[rev-vdW-DF2//r2SCAN+rVV10] clean W(110), reaction Ru(tmm)(CO)3 → Ru(tmm)(CO)2* + CO* (Ru(tmm)(CO)3 = tricarbonyl(trimethylenemethane)ruthenium) at a full inhibitor layer of pyridine (bound by pyridine → C5H4N* + ½ H2; 4.7 per nm²), less one molecule per cell,, 1.48 nm² periodic slab model (remark: not checked against measurements; from a constrained structure, not a true saddle): transition-state energy (relative to the separated reactants) = 1.42 eV, activation barrier (from the adsorbed state) = 2.09 eV, shift of the transition-state energy by the inhibitor (inhibited less uninhibited surface, each at its best site) = 6.34 eV
[optB88-vdW//r2SCAN+rVV10] amorphous HfO₂ film surface with an areal OH density of 6.7/nm², reaction O-[C3H9Si]* + HfCp(NMe2)3 → O-Hf(C5H5)(NMe2)2* + [C3H9Si]NMe2 (HfCp(NMe2)3 = (cyclopentadienyl)tris(dimethylamido)hafnium) at a full inhibitor layer of (dimethylamino)trimethylsilane (bound by SiMe3(NMe2) + H* → SiC3H9* + C2H7N; 2.5 per nm²), 1.19 nm² periodic slab model (remark: not checked against measurements; a higher saddle may lie on the way; from a constrained structure, not a true saddle; one patch of a glass that a learned potential made; the true top may be higher): transition-state energy (relative to the separated reactants) = 1.52 eV, activation barrier (from the adsorbed state) = 2.67 eV